Formula; Space group; System; Functional; Remark; Result
cyclic C(CH2C)CHCHCHCH adsorbed on the Ir(100) surface; -; -; optB88-vdW//rev-vdW-DF2; the same calculation in rev-vdW-DF2 missed its lab check; formation energy relative to CH4(g) and H2(g) 4.87 eV
HfZrO4; Pc; La on Zr's site next to W on Hf's site, an ordered alloy, in its lowest form at each charge; DD-r2SCAN; not checked against measurements; "(+1/0) charge transition level above the VBM 3.46 eV; pressure coefficient of the energy separation from the VBM up to the (+1/0) level -1 meV/GPa; pressure coefficient of the (+1/0) transition level relative to the conduction band, as depth below the CBM 15 meV/GPa"
BN; -; boron recoil atom, hexagonal BN structure, bonded to 3 N, 192-atom cell at 0 K, at r2SCAN+rVV10's lattice, kicked about 3° off [10-10], 59° from pointing at a bonded neighbour, on a line that passes 0.1 Å from the N atom 2.9 Å ahead, one trajectory after a recoil of 67.5 eV; r2SCAN molecular dynamics; -; "potential energy relative to the perfect crystal at 23.33 fs 45.69 eV; potential energy relative to the perfect crystal at 35.21 fs 46.42 eV; potential energy relative to the perfect crystal at 50.65 fs 36.71 eV; potential energy relative to the perfect crystal at 77.15 fs 33.88 eV; potential energy relative to the perfect crystal at 115.13 fs 29.46 eV; potential energy relative to the perfect crystal at 171.07 fs 26.38 eV"
amorphous In-Ga-O with In:Ga = 2:1; -; "O atom (bonded to 2 In and 2 Ga; 2.52 Å from the defect) at an O vacancy holding two H (charge 0; as two H on metals; the missing O was bonded to 2 In and 2 Ga; nearest metals In at 1.9 Å, Ga at 2.1 Å, In at 2.1 Å, Ga at 2.9 Å and Ga at 3.4 Å)"; LAK on r2SCAN geometries; "such values missed their lab check; a learned potential made the glass; includes a lasting rearrangement of the glass"; nuclear quadrupole coupling constant C_Q of ¹⁷O 0.73 MHz
amorphous SiO2 slab bearing 4.1 OH per square nanometer of surface; -; "band of the bend of OH bonded to Si (mixed with the Si-O stretch of O bonded to Hf and Si; Si-O stretch of OH bonded to Si; the higher in wavenumber of 2 such; one mode per cell) at the reacting site after the step O-H* + (O)2Hf(C5H5)(NMe2)* → (O)3Hf(C5H5)* + HNMe2 (earlier: HfCp(NMe2)3 binds at O-H and loses NMe2 as HNMe2, then the grafted group loses NMe2 as HNMe2 to another O-H), cell covering 1.5 square nanometres"; r2SCAN+rVV10; "one small patch, and a learned potential made the glass; the product may have lower forms"; proportion of the band due to the named motion 26 %
amorphous GeSe; -; reaction Ge-Ge + H2 → Ge-H + H-Ge of one molecule with one Ge-Ge bond, at the bond with the lowest transition state found; r2SCAN+rVV10; "barely checked against measurements; a learned potential made the glass; probably about 0.2 eV too low, to judge by coupled cluster on molecules"; activation energy relative to the molecule's lowest-energy state next to the bond 0.41 eV
amorphous InGaZnO4 (cooled at 270 K/ps); -; "O atom (bonded to 2 In and 1 Zn; 2.98 Å from the defect) at two interstitial H from a split H2 (charge 0; as one H on metal and a hydroxyl; the metals nearest to either H are Zn at 1.7 Å, In at 2.1 Å, Zn at 2.5 Å, Zn at 2.5 Å and In at 2.7 Å)"; r2SCAN; "not checked against measurements; a learned potential made the glass; with the core hole its sign may differ"; "O 1s BE shift (initial state only) vs. mean O BE of the defect-free film -0.22 eV; initial-state O 1s core-level binding energy shift relative to the same atom in the defect-free structure 0.23 eV"
clean (010) face of orthorhombic NiSi (Pnma, shortest axis b); -; Sn atom (bonded to 4 N, and to Si and Ni of the surface) of intact adsorbed Sn(NMe2)4, surface coverage 0.44 nm⁻²; r2SCAN on r2SCAN+rVV10 geometries; "the thin slab distorts; the surface is metastable, as it has a lower form; at best metastable, as a reacted form is lower"; "Bader charge on Sn in the ground state 1.71 e; q_Bader(Sn) with the core hole (hole charge included) 1.72 e; Bader electrons gained by the adsorbate upon core-hole creation (overestimates the charge transfer) 0.87"
gaseous Co(CF3)(CO)4; -; name: tetracarbonyl(trifluoromethyl)cobalt; ωB97M-V without VV10//ωB97X-D3(BJ); not checked against measurements; isotropic static electronic polarizability 14.9 Å3
antiparallel bilayer of GaSe-type AlS on PtS2 with its upper layer shifted 5/12 of the cell's long diagonal from AbC CbbC stacking; -; planes lettered upward from the bottom, anions in caps, common lattice by strain, AbC AccA at slide fraction 1/3; r2SCAN+rVV10; not checked against measurements; "energy relative to AbC AccA stacking 8.86 meV per unit cell; d_int (distance between the layers' facing atomic planes) 3.174 Å; electrostatic potential jump from the vacuum below to the vacuum above 188.2 mV"
bare Ta(110) surface; -; Cl atom (bonded to Si, and to 3 Ta of the surface) of intact adsorbed SiMe3Cl, surface coverage 0.81 nm⁻²; RPBE ΔSCF on r2SCAN+rVV10 geometries; "not checked against measurements; at best metastable, as a reacted form is lower"; core-level Cl 2p3/2 binding-energy shift (relative to Cl bonded to Si in gaseous SiMe3Cl, after adding the adsorbate-free surface's work function) 0.29 eV
Ta2N; P-3m1, trigonal; randomly distributed substitutional O on N sites, c = 6.1/100 per lattice site, or 18% relative to N sites only; r2SCAN on PBEsol geometries; -; "estimated relative weight of N states in the Fermi-level PDOS 4 %; estimated relative weight of O states in the Fermi-level PDOS 2 %"